Simulation summary

Calculations on a near-interface Si dangling bond with one Si–Si and two Si–O back bonds in a stack of SiO2 on Si0.75Ge0.25(110) coherently strained to Si (1.4 Å into the amorphous SiO2 from interface 1, total charge -1, reaction: Si-H + H in a bond of the channel → bare Si + H2) with DFT-r2SCAN (remark: one path at one site in one model; the bonds that change differ from those named; the same calculation in HSE06 missed its lab check) yield a barrier for the forward reaction of 2.08 eV.
Calculations on the surface reaction NH_ads + O_ads → OH_ads + N_ads on W(110) with r²SCAN+rVV10//rev-vdW-DF2 (remark: the same calculation in rev-vdW-DF2 missed its lab check) yield an activation energy relative to the separately adsorbed reactants of 1.74 eV.
With DFT-r2SCAN, we obtain for polar orthorhombic (Pca21) ZrO2 with Zn on 6.25% of the cation sites and compensating vacancies on 3.12% of the O sites (stress-free, one quasi-random Zr30Zn2O62 cell) (remark: not checked against measurements) a bulk modulus (Voigt–Reuss–Hill average) of 190 GPa and a shear modulus (Voigt–Reuss–Hill average) of 86 GPa.
With r²SCAN+rVV10, we obtain for Li single atom on pristine 1H-phase MoTe2 monolayer, free-standing (where it lands) a Bader charge of Li of 0.90 e and a distance of closest approach between Li and Te atoms of 2.68 Å.
With r²SCAN molecular dynamics, we obtain for one impact of a neutral 25 eV Ar atom on initially bare Si(100), with buckled dimers (p(2×2)), after adding 13.5 F per nm² (incident along the normal, aimed at a point 0.1 Å from the middle of the widest gap between the top atoms, on a line that passes 1.44 Å from F 0.5 Å below the top and 0.89 Å from Si 3.5 Å below the top, slab at 0 K, depths below the host's highest atom, negative above it) (remark: one trajectory, not a mean) a projectile kinetic energy at 672.5 fs of 0.54 eV.
With r²SCAN+rVV10//rev-vdW-DF2, we obtain for CH3CHC(O)CHCCHC* dissociation to CH2CHC(O)CHCCHC* + H* at the (0001) surface of ruthenium (remark: the same calculation in rev-vdW-DF2 missed its lab check) an activation energy (E_a) relative to the adsorbed reactant state of 0.30 eV.
With transition-state theory on r²SCAN+rVV10, we obtain for tetrakis(dimethylamido)hafnium adsorbed on a full inhibitor layer of butylphosphonic acid (bound by BuPO3H2 + OH* → PC4H10O3* + H2O; 3.3 per nm²), less one molecule per cell, on amorphous HfO2 with 6.7×10¹⁴ OH/cm² (1.19 nm² cell, gas at 10 Pa) (remark: not checked against measurements; one patch of a glass that a learned potential made; with estimated vibrations) a base-10 logarithm of the equilibrium fractional coverage of the intact adsorbate at 250 °C, without reactions of -5.2.
With DLPNO-CCSD(T)/CBS//B3LYP-D4 plus ωB97M-V/SMD solvation, we obtain for the hydrolysis of the Ge–H bond in the germanium cluster model GeH(GeH3)2–H in aqueous solution (3 further explicit waters, in pure water, direct path with no adduct) (remark: this method missed its lab check; the change with temperature is unreliable; ωB97M-V's barriers for Ge and SiGe are far above those from measured etch rates) a log10 of the Eyring rate constant per bond (s⁻¹) in pure water at 80 °C of -19.9 and a log10 of the Eyring rate constant per bond (s⁻¹) in pure water at 160 °C of -15.4.